Within PBE+D3(BJ), Al5P4As (Imm2) (-3% uniaxial strain along [100], other dimensions held) (remark: doubtful) is found to have an electron effective mass of 0.33 mₑ.
Within DFT-r2SCAN, Al2PN (P-4m2) (at 2 GPa) is found to have a DOS(E_F) of 0.051 states/eV per atom.
Within CHGNet 0.3.0 (machine-learned potential), hcp Ni (-0.8% biaxial strain in the (11-20) plane) (remark: without LO-TO splitting) is found to have a maximum zone-center phonon frequency (no LO-TO splitting) of 315 1/cm.
Within DFT (LDA), Sc2Ge2Se5 (P-3m1) is found to have an electron effective mass of 0.23 mₑ.
Experiment gives Cu (Fm-3m) a C44 of 75.4 GPa (fcc). Cu (Fm-3m) was studied in DFT-PBEsol, where its elastic stiffness c44 equals 91.68 GPa.
Within AM05, antifluorite K2Te is found to have a calculated lowest direct bandgap of 2.269 eV.
Pb3Cd2S4Se (R3m) was studied in MACE-MPA-0 (machine-learned potential), where its cell volume per atom equals 25.0 Å3/atom.
Within DFT-HSE06, a sheet of TiTe2 (remark: doubtful: this k-mesh is coarse for a metal) is found to have a vacuum work function of 4.79 eV.
Within HSE06@PBE, a sheet of Mo3S5Te is found to have a calculated electronic band gap of 1.22 eV.
Mn2Fe2N (Cmmm) (-2.25% uniaxial strain along [001], other dimensions held) was studied in DFT-PBEsol, where its mean nearest-neighbour distance equals 1.867 Å, its minimum first-shell distance around Mn equals 1.928 Å and its longest Mn–X distance (X = first-shell neighbor) equals 1.928 Å.
Within DFT-PBE, InGaAlP3 (Imm2) is found to have a m_h* (harmonic average over directions) of 0.243 mₑ.
Ga3PAs2 (I-4m2) was studied in DFT-PBE, where its m_h* (harmonic average over directions) equals 0.099 mₑ, its Hill shear modulus equals 43.95 GPa, its VRH Young's modulus equals 107.8 GPa, its elastic stiffness c11 equals 131.7 GPa and its elastic stiffness c12 equals 20.66 GPa.
Within PET-OMAD-S (machine-learned potential), Cd6SSe2Te3 (Cm) (-0.75% biaxial strain in the (001) plane) is found to have a strain energy per atom of 0.591 meV/atom and a mean in-plane stress (negative in compression) of -0.421 GPa.
Within MACE-MPA-0 (machine-learned potential), HfSnTiN3 (P3m1) is found to have a heat of formation of -1.02 eV/atom.
Within DFT-PBEsol, TaMo2N3 (P-3m1) is found to have a cell volume per atom of 10.1 Å3/atom.
Within DFT-PBEsol, IrPdNi2Si2Ge2 (Pm) is found to have a minimum first-shell distance around Si of 2.288 Å and a longest Si–X distance (X = first-shell neighbor) of 2.746 Å.